1. CdZnSn2O6 (R3), In substituting for Sn (site 1 of 2), 1 in 8: PBEsol (remark: doubtful) net μ_spin per cell 0.996 μB